| crystal | symmetry | case | experiment | theory | remark | calculated Eg [eV] |
|---|---|---|---|---|---|---|
| NbSn3Se6Te2 | P3m1 | - | - | r2SCAN+D3(BJ) | - | 0.00 |
| RbAlP | C2/m | [010] axis strained uniaxially by -0.8% | - | HSE06 | - | 1.26 |
| Zr7PtSi8 | Cm | - | - | PBEsol | - | 0.00 |
| ordered In0.75Ga0.25S | Cm | (100) in-plane biaxial strain of -2% | - | rev-vdW-DF2 | - | 1.05 |
| Ga8Bi4As3Sb | P3m1 | - | - | r2SCAN | - | 0.00 |
| Pb2ScBiO6 | Fm-3m | cell parameters taken from Ba2ScBiO6 | - | DD-r2SCANH | - | 3.61 |
| Mg2YBiO6 | R3 | - | - | HSE06 | - | 3.61 |
| Hg3ZnS2Te2 | P3m1 | - | - | PBE0 | doubtful: the run may have ended in a false, metastable or unconverged electronic or spin state | 0.60 |
| Ag2TeCl6 | R-3 | ordered R-3 structure with 33% unlike-atom pairs | - | rev-vdW-DF2 | doubtful: a label or description may not fit the structure that was computed | 1.76 |
| La3Cu3Sb4 | I-43d | +0.75% biaxial strain in the (110) plane | - | HSE06 | - | 0.51 |
| Sn4Pb2STe5 | P3m1 | +1.5% uniaxial strain along [11-20] | - | r2SCAN | doubtful: the cells may differ in a second way, such as a distortion that only some of them made, so their differences needn't come from the stated change | 0.51 |
| Y4Ag4Se3STe4 | Pm | - | - | MN12-SX | - | 2.38 |
| C4H6O | C2/c | - | - | DD-RSH-CAM | - | 8.15 |
| Nb5Pd | Cmmm | - | - | rSCAN | - | 0.00 |
| K2CuAuCl6 | I4/mmm | - | - | LDA | - | 0.00 |
| Ba2Pt3CuSn4 | P-4m2 | under 0.5 GPa | - | HSE06 | - | 0.00 |
| Cd3ZnS3Se | P4/mmm | - | - | HSE06 | - | 0.00 |
| MgMo5Te8 | F-43m | - | - | HSE06 | - | 0.66 |
| CeS2 | P4/nmm | - | - | HSE06 | - | 0.00 |
| Nb2Co4Al3 | P-3m1 | - | - | vdW-DF-cx+SOC | - | 0.00 |
| LuAgSe2 | P-421m | - | - | HSEsol | - | 1.85 |
| TiGe2 | I4/mmm | on the lattice of MoGe2 | unstrained TiGe2 (Fddd): band gap = 0 eV (metallic, no gap) | HSE06 | - | 0.00 |
| Au2CdSiSe4 | I-42m | - | - | M05 | - | 1.54 |
| CuZnS2O8 | C2/m | (001) in-plane biaxial strain of +2.25% | - | HISS | - | 4.30 |
| CdSiAs2 | Ama2 | - | CdSiAs2 (I-42d): band gap = 1.6 eV | HSE06 | - | 0.00 |
| Hg3PI3 | Pm | on the lattice of Hg3AsI3 | - | HSE12 | - | 1.58 |
| wurtz-stannite Cu2FeSiS4 | - | parallel magnetic moments | - | HSE06 | - | 1.95 |
| Sb2AsS2 | C2/m | (001) biaxial strain, ε∥ = +2.25%, ε⊥ = 0 | - | HSE06+D3 | - | 0.67 |
| CaAgSn2 | P4/nmm | cell parameters taken from CaAgBi2 | - | PBEsol | - | 0.00 |
| Ba3ZnO4 | Amm2 | - | - | HSE06 | - | 2.83 |
| HfTi4MoSi4 | P4/m | - | - | BEEF-vdW | - | 0.00 |
| InPtAu6 | I4/mmm | - | - | HSE06 | - | 0.00 |